TaAg2Cu3 (P4mm) | EAM (force field) (remark: doubtful: it relaxed to a cell whose proportions differ from the given one's by over 8%) | lowest zone-centre optic mode frequency (negative when imaginary) 59.32 cm⁻¹
famatinite Cu3SbS4 (I-42m), -1% uniaxial strain along [100] | r2SCAN meta-GGA | lowest zone-centre optic mode frequency (negative when imaginary) 72.84 cm⁻¹
Rh4GaAlSn2 (Pmmm) | DFT (PBEsol) | lowest zone-centre optic mode frequency (negative when imaginary) 77.51 cm⁻¹
GaAl3P3N (Pmm2) | GFN1-xTB (tight binding) | lowest zone-centre optic mode frequency (negative when imaginary) 85.66 cm⁻¹
copper silver sulfide (Cmcm) | r2SCAN meta-GGA | lowest zone-centre optic mode frequency (negative when imaginary) 34.40 cm⁻¹
InGa2Sb3 (I-4m2), at 2 GPa | DFT (PBEsol) | lowest zone-centre optic mode frequency (negative when imaginary) 35.97 cm⁻¹ | lattice thermal conductivity at 300 K, averaged over x, y and z 10.74 W/(m K) | κ_lat ⊥ c at 300 K 11.76 W/(m K) | average lattice thermal conductivity of the isotopically pure crystal at 300 K 10.84 W/(m K)
Al4TeSeS2 (R3m), pressurized to 4 GPa | r2SCAN+D3(BJ) | lowest zone-centre optic mode frequency (negative when imaginary) 35.76 cm⁻¹
SrMgPt2Sn (I-4m2) | DFT (PBEsol) | lowest zone-centre optic mode frequency (negative when imaginary) 86.11 cm⁻¹ | phonon resistivity ρ_ph perpendicular to c at T = 300 K 12.38 μΩ·cm | c-axis ρ_e-ph at 300 K 16.88 μΩ·cm | λ_ep 0.323 | electron mean free path at 300 K 10.53 nm
LaCl2I (R-3m) | HSE06+D3(BJ) | lowest zone-centre optic mode frequency (negative when imaginary) 41.37 cm⁻¹
ordered Mg0.5Zn0.5Se (P-4m2) | DFT (PBEsol) | lowest zone-centre optic mode frequency (negative when imaginary) 70.06 cm⁻¹ | lattice thermal conductivity at 300 K, averaged over x, y and z 12.49 W/(m K) | κ_lat ⊥ c at 300 K 13.27 W/(m K) | c-axis phonon thermal conductivity κ_ph at T = 300 K 10.94 W/(m K) | average lattice thermal conductivity of the isotopically pure crystal at 300 K 13.10 W/(m K)
HfZrZnIn (I4/mmm), pressurized to 10 GPa | HSE06 hybrid DFT | lowest zone-centre optic mode frequency (negative when imaginary) 89.34 cm⁻¹
Ti3InO (Cmmm) | DFT (PBEsol) | lowest zone-centre optic mode frequency (negative when imaginary) 66.15 cm⁻¹ | λ_ep 0.337 | electron mean free path at 300 K 3.506 nm
SrScNiAs2 (I-4m2) | PET-OMat-S (machine-learned potential) | lowest zone-centre optic mode frequency (negative when imaginary) 89.76 cm⁻¹
Ti3Mo2 (I4/mmm) | PET-OMAD-S (machine-learned potential) | lowest zone-centre optic mode frequency (negative when imaginary) 51.83 cm⁻¹
BaPt2Zn2 (I4/mmm), [100]–[001] shear strain: +1.12% | PET-OMAD-S (machine-learned potential) | lowest zone-centre optic mode frequency (negative when imaginary) 65.44 cm⁻¹
Ti4MoCo3 (P4/mmm) | HSE12 | lowest zone-centre optic mode frequency (negative when imaginary) 71.71 cm⁻¹